compound; symmetry; system; method; remark; result
β-Si3N4(0001) with 6.0 OH and 6.0 NH per nm²; -; reaction O-H* + HfCpCl3 → O-Hf(C5H5)Cl2* + HCl (HfCpCl3 = trichloro(cyclopentadienyl)hafnium), 1.50 nm² cell, gas at 10 Pa; transition-state theory on optB88-vdW//r2SCAN+rVV10; "r2SCAN+rVV10 missed its lab check on sticking probabilities; includes a surface proton's move; the slab has a lower form"; "log10 of the net rate per site in s⁻¹ at 150 °C, ignoring competing reactions 0.7; log10 of the net rate per site in s⁻¹ at 250 °C, ignoring competing reactions 0.3; log10 of the net rate per site in s⁻¹ at 350 °C, ignoring competing reactions -0.1; log10 of the net rate per site in s⁻¹ at 450 °C, ignoring competing reactions -0.3"
the reaction CH3CCH2* → CH2CCH2* + H* on Al-terminated RuAl(100); -; -; optB88-vdW//rev-vdW-DF2; the same calculation in rev-vdW-DF2 missed its lab check; energy barrier for the surface reaction from the adsorbed initial state 1.24 eV
polar orthorhombic ZrO2 (space group Pca2_1) with compensating V_O on 1.56% of O sites and La on 6.25% of cation sites, the dopants filling adjacent cation planes normal to the b axis in turn; -; no applied stress or strain, modeled with a Zr30La2O63 cell; r2SCAN; not checked against measurements; "cell length a 5.318 Å; lattice constant b 5.101 Å; unit-cell dimension along the c axis 5.139 Å"
cyclo[CCCH2CHCHCHCH2CH](ads) on Rh(111); -; -; optB88-vdW//rev-vdW-DF2; the same calculation in rev-vdW-DF2 missed its lab check; E_f (vs. CH4(g), H2(g)) 7.19 eV
H_i defect in amorphous In-W oxide, cation ratio In:W = 14:1; -; q = -1, H–In = 1.84 and 1.88 Å, nearest O at 2.49 Å from H; r2SCAN; "a learned potential made the glass; this method's wavenumbers just missed their lab check"; "highest harmonic vibrational frequency of H 1588 cm-1; net Bader charge of H -0.42 e"
gas-phase ion-pair process e⁻ + Nb(NH2)3 → Nb(NH2)2⁺ + NH2⁻ + e⁻; -; -; CCSD(T)//ωB97X-D3(BJ); not checked against measurements; thermochemical threshold at 0 K 9.58 eV
gas-phase ion-pair formation e⁻ + Mn(EtCp)2 → Mn(EtCp)⁺ + EtCp⁻ + e⁻; -; -; r2SCAN-D4//ωB97X-D3(BJ); "not checked against measurements; a ground state's spin is unsure"; thermochemical threshold at 0 K 8.04 eV
InAs; -; Zn(i), atoms exchanged with reservoirs of the pure elements; r2SCAN+rVV10 with HSE06 band edges; "a lower state may be missing; not checked against measurements"; "formation energy with the Fermi level at midgap 0.72 eV; defect charge state q (E_F at midgap) 2 e"
one Cl adatom on unsupported puckered single-layer SnS; -; -; HSE06; such values missed their lab check; "(+/−) CTL above the VBM 0.90 eV; (+/−) CTL below the CBM 1.33 eV; (+1/-1) charge transition level relative to the vacuum level -4.31 eV"
GaN; -; Si(Ga), charge state +1, free-carrier scattering neglected, defect concentration 1 × 10²⁰ cm⁻³, directionally averaged; r2SCAN + T-matrix and Boltzmann transport; "this method missed its lab check on dopants that give free carriers; the defect's scattering is probably a little low"; "lattice contribution to thermal conductivity at room temperature including boundary scattering with L_b = 20 nm 17.6 W/m-K; lattice contribution to thermal conductivity at room temperature including boundary scattering with L_b = 100 nm 42.2 W/m-K; lattice contribution to thermal conductivity at room temperature including boundary scattering with L_b = 1000 nm 90.4 W/m-K"
CH3CH2CHC(a) → CH3CHCHC(a) + H(a) on the Ir(211) facet; -; -; optB88-vdW//rev-vdW-DF2; not checked against measurements; reaction energy for separately adsorbed reactants and products -0.47 eV
amorphous InGaZnO4 (cooled at 3 K/ps); -; "Ga atom (bonded to 4 O; 2.94 Å from the defect) at an O vacancy holding two H (charge +2; as one H on metal and a hydroxyl; the missing O was bonded to 1 In, 1 Ga and 1 Zn; nearest metals In at 2.0 Å, Ga at 2.0 Å, Zn at 2.5 Å, Zn at 2.9 Å and Ga at 2.9 Å)"; HSE06 on r2SCAN geometries; "such values missed their lab check; a learned potential made the glass"; ⁷¹Ga NMR quadrupolar coupling parameter C_Q 23.6 MHz
(La_Hf, V_O) defect pair at the 180° domain wall parallel to (010) in the polar orthorhombic Pca2₁ phase of HfO2; -; same sign of tetragonal distortion in both domains, no polar-layer offset, defect of charge +1 at fractional coordinates (0, 0, 0) and (-0.25, -0.25, -0.25) of the paraelectric parent, 3-coordinated oxygen site, wall area 53 Å² per defect; r2SCAN+rVV10; the defect changes its form as the wall passes; "shortest La bond length in the preferred domain 2.19 Å; QTAIM (Bader) net charge of La in its favored domain 2.11 e"
5-layer stack of BN in Ab Bc Ca Ac Ba stacking; -; stacking notation starts at the bottom, capitals mark anions; rev-vdW-DF2 with spin-orbit coupling; not checked against measurements; "mean electrostatic potential at the atomic positions in layer 2 referenced to that in layer 1 (bottom layer counted first) 162.8 mV; mean electrostatic potential at the atomic positions in layer 3 referenced to that in layer 2 (bottom layer counted first) 141.0 mV; mean electrostatic potential at the atomic positions in layer 4 referenced to that in layer 3 (bottom layer counted first) -1.5 mV; mean electrostatic potential at the atomic positions in layer 5 referenced to that in layer 4 (bottom layer counted first) -160.8 mV"
gaseous RuO2(OH); -; name: hydroxodioxoruthenium; ωB97M-V without VV10//ωB97X-D3(BJ); -; electric dipole moment 1.51 D
the reaction HI* → H* + I* on Ni-terminated δ-Ni2Si(100) (axes b < a < c); -; -; harmonic transition-state theory on r2SCAN+rVV10//rev-vdW-DF2; "the same calculation in rev-vdW-DF2 missed its lab check on barriers; the saddle is mainly another motion than the bond's breaking"; "log10 of the forward rate constant in s⁻¹ at 200 °C 11.8; log10 of the forward rate constant in s⁻¹ at 300 °C 11.9; log10 of the forward rate constant in s⁻¹ at 400 °C 12.0; lg(k_rev/s⁻¹) at 300 °C, site-normalised, unit coverages -1.4; log10 of the reactive sticking probability at 300 °C 0.0"
amorphous In-Ga-Zn-O (In:Ga:Zn = 2:1:2); -; "Ga atom (bonded to 4 O; 3.80 Å from the defect) at an O vacancy (charge 0; the missing O was bonded to 2 In, 1 Ga and 1 Zn; nearest metals Zn at 1.5 Å, In at 1.9 Å, Ga at 2.5 Å, In at 2.6 Å and Zn at 3.1 Å)"; r2SCAN; "such values missed their lab check; a learned potential made the glass"; "⁷¹Ga NMR quadrupolar coupling parameter C_Q -15.1 MHz; η_Q 0.88"
ZrO2:Lu,Nb (3.12 and 3.12 cat%, respectively) in the monoclinic P21/c phase; -; σ = 0, single SQS configuration, Zr30LuNbO64; HSE06 on r2SCAN+rVV10 geometries; not checked against measurements; "highest occupied level relative to that of the polar Pca2_1 phase, aligned at the anions -0.01 eV; CBM relative to the polar Pca21 phase's CBM, anion-aligned -0.08 eV"
amorphous In-Ga-Zn-O (In:Ga:Zn = 1:2:1); -; O atom (bonded to 3 Ga at 1.84 to 1.93 Å) (the higher in coupling of 2 such), quenched structure 3, no defects; r2SCAN; "such values missed their lab check; a learned potential made the glass"; "¹⁷O quadrupole coupling C_Q (eQV_zz/h) 5.90 MHz; η_Q 0.45"
amorphous In-Ga-Zn oxide (In:Ga:Zn = 3:1:2); -; 24 Zn atoms, defect-free, quenched sample 1; LAK on r2SCAN geometries; "such values missed their lab check; a learned potential made the glass"; "absolute zinc-67 quadrupolar coupling C_Q averaged over all zinc atoms 19.3 MHz; average magnitude of C_Q(⁶⁷Zn) for the 21 Zn atoms bonded to 4 O 19.3 MHz; average magnitude of C_Q(⁶⁷Zn) for the 3 Zn atoms bonded to 5 O 19.1 MHz"
GaN(10-10) surface without adsorbates; -; reaction Mg (adatom) + Ga (top layer) → Mg (top layer) + Ga (adatom) (incorporation of an adatom), 1.32 nm² supercell; HSE06-D3(BJ)//r2SCAN+rVV10; not checked against measurements; energy of incorporation, negative when favorable -1.05 eV
gaseous SnMe3(CH2SiMe3)⁺; -; doublet, cation of: trimethyl(trimethylsilylmethyl)tin; ωB97X-D3(BJ); -; "minimum Sn–C distance between central atom and ligand 2.108 Å; longest center-to-ligand Sn–C distance 2.342 Å; minimum C-Sn-C angle 89 °; widest angle at tin between two Sn–C bonds 118 °"
gas-phase ion-pair formation e⁻ + As(iPr)Cl2 → AsCl2⁻ + iPr⁺ + e⁻; -; -; PBE0-D3(BJ)//ωB97X-D3(BJ); "not checked against measurements; a ground state's spin is unsure"; thermochemical threshold at 0 K 8.13 eV
Nb3Bi; Pm-3n; r2SCAN structure; r2SCAN + Boltzmann transport with a constant mean free path; not checked against measurements; "three-axis average of the transverse orbital MR at a field-mean free path product of 100 T nm 7.0 %; three-axis average of the transverse orbital MR at a field-mean free path product of 1000 T nm 120 %; longitudinal orbital magnetoresistance Δρ/ρ at Bℓ = 100 T nm, averaged over three axes 2.8 %; longitudinal orbital magnetoresistance Δρ/ρ at Bℓ = 1000 T nm, averaged over three axes 31 %"
an extra Cu atom in hydrogenated amorphous silicon carbonitride (SiCN:H) with 21% H; -; mean over cells' lowest sites; HSE06 on r2SCAN geometries; "not checked against measurements; the glass is a bond-switching model; charge or spin leaves the guest in some cells; the guest binds to a flaw of the glass in some cells"; (+/0) CTL above the VBM 1.87 eV
an isolated pair of neutral K and Mn atoms; -; lowest electronic state found, the interaction energy over the bare nuclei's repulsion; scalar-relativistic r2SCAN; not checked against measurements; "Coulomb screening factor for atoms 1.1 Å apart 0.00760; Coulomb screening factor for atoms 1.2 Å apart 0.00556; Coulomb screening factor for atoms 1.3 Å apart 0.00404; Coulomb screening factor for atoms 1.4 Å apart 0.00296; Coulomb screening factor for atoms 1.5 Å apart 0.00221; Coulomb screening factor for atoms 1.6 Å apart 0.00168"
the aqueous oxidation of the Si-Si bond of Si(SiH3)(SnH3)(OH)-SiH3 (a cluster model of SiGeSn) by peracetic acid; -; 3 further explicit waters, etchant at 1 mol/L, multistep oxidation; LC-ωPBE-D3(BJ)/SMD//B3LYP-D4; this method missed its lab check; "G_rel of the reactant complex (RC) at 25 °C, with the infinitely separated reactants set to zero 17.2 kJ mol⁻¹; first transition-state Gibbs energy referenced to infinitely separated reactants (silicon–oxygen bond formation and 2 hydrogen transfers, 25 °C) 76.9 kJ mol⁻¹; free energy ΔG of the reaction intermediate referenced to infinitely separated reactants (adduct, 25 °C) 81.4 kJ mol⁻¹; Gibbs free energy change from the free reactants to the second transition state (Si–O bond forms as the Si–Si and O–O bonds break, with 2 hydrogen transfers) at 25 °C 106.6 kJ mol⁻¹; ΔG of the product complex vs. separated reactants (25 °C) -498.0 kJ mol⁻¹"
bare Cu(111) slab; -; O atom (bonded to H and O) of intact adsorbed H2O2, adsorbed at an areal density of 1.14/nm²; RPBE ΔSCF on r2SCAN+rVV10 geometries; "not checked against measurements; at best metastable, as a reacted form is lower"; O 1s core-level shift relative to O bonded to H and O in gas-phase H2O2 (adsorbate-free surface's work function added) -4.27 eV
GaCl adsorbed on hydroxylated α-Al2O3(0001), with 15.3 bridging OH per nm²; -; coverage 0.73 per nm², intact; r2SCAN+rVV10; partly dissociated, with a bond stretched by over 18%; "minimum Ga-O distance between adsorbate Ga and surface O 2.17 Å; smallest H-acceptor separation among surface-donated O-H···Cl hydrogen bonds 2.02 Å; maximum change in Ga–Cl bond length upon adsorption 0.430 Å"
4H-SiC; P63mc; B on C's site next to interstitial F, 4H polytype, charge +1, spin 1/2, on the quasi-cubic site of C, about Cs symmetry, nucleus: F with 1 B at 1.43 Å and 1 Si at 1.68 Å, part of the defect, 1.43 Å from the atom with the most spin; r2SCAN on HSE06 geometries; -; ∫(ρ↑ − ρ↓) dV over the atom's Voronoi cell 0.048 electrons
breaking of the Si-N bond by NH2O⁻(aq) in SiN_x modeled as the cluster Si(NH2)2F-NHSiH3; -; microsolvated by 3 extra waters, 1 mol/L etchant, associative route; r2SCAN-D4/SMD//B3LYP-D4; "this method missed its lab check; the change with temperature is unreliable; probably overstates the barrier, as another protonated group would leave first; ωB97M-V's Si-N barriers are far below those from measured etch rates"; log10 of the reaction rate per bond in 1/s from the Eyring equation at 80 °C with 1 M etchant 3.9
gas-phase dissociative electron attachment e⁻ + Me2O → OCH3 + CH3⁻; -; parent molecule: dimethyl ether; B2GP-PLYP-D3(BJ)//ωB97X-D3(BJ); not checked against measurements; thermochemical threshold at 0 K 3.49 eV